First-principles data

compound, system, theory, remark, result
"amorphous SiO₂ with a methylated surface, used as a model of SiOCH, having 2.8 Si-CH₃ and 1.4 OH per square nanometer", "reaction O-H* + Ru(EtCp)(NC4H4) → O-Ru(NC4H4)* + EtCpH (Ru(EtCp)(NC4H4) = (ethylcyclopentadienyl)(pyrrolyl)ruthenium), surface cell area 1.45 nm², p = 10 Pa", transition-state theory on optB88-vdW//r²SCAN+rVV10, "r2SCAN+rVV10 missed its lab check on sticking probabilities; a lower path may exist; one patch of a glass that a learned potential made; the product can fall back, so it assumes a further step that takes 1 s; the slab may have a lower form; with estimated vibrations", "log10 of the net rate per site in s⁻¹, ignoring competing reactions (150 °C) -16.5; log10 of the net rate per site in s⁻¹, ignoring competing reactions (250 °C) -15.9; log10 of the net rate per site in s⁻¹, ignoring competing reactions (350 °C) -13.4; log10 of the net rate per site in s⁻¹, ignoring competing reactions (450 °C) -11.3"
solid Ru(C6H4F3S)(C5H5), "molecular crystal, space group P-1, 2 formula units per primitive cell", PBE0-D4//rev-vdW-DF2, the same calculation in rev-vdW-DF2 missed its lab check on differences between like compounds, static sublimation energy (no vibrations) 86.8 kJ/mol; sublimation enthalpy at 298 K 81.0 kJ/mol; D4 dispersion part of the static sublimation energy 93.0 kJ/mol
InGaZnO₄ in a low-density amorphous state at 5.24 g/cm³, "O atom (neighbours Ga at 1.82 Å (which has 3 O), In at 2.09 Å (5 O), In at 2.14 Å (5 O); 3.21 Å from the defect) at an O vacancy holding one H (charge 0; as H on metal; the missing O was bonded to 1 Ga and 2 Zn; nearest metals Ga at 1.7 Å, Zn at 1.8 Å, Zn at 1.8 Å, In at 3.1 Å and Zn at 3.5 Å)", HSE06 on r²SCAN geometries, a learned potential made the glass; it may ionize in a larger cell; this form is never the stable one in HSE06, net s spin on the atom (in its PAW sphere) 0.004 electrons; net p spin on the atom (in its PAW sphere) 0.035 electrons
"(3-aminopropyl)triethoxysilane adsorbed on Ru(0001), with a quarter layer of O in hcp hollows (2×2)", "coverage 0.57 per nm², intact", rev-vdW-DF2, -, shortest bond from adsorbate N to surface Ru 2.25 Å